Calculated properties

When YLuLi₂O₄ in Pmc2₁ is calculated with DFT-HSE06, the V/N is 12 Å^3/atom.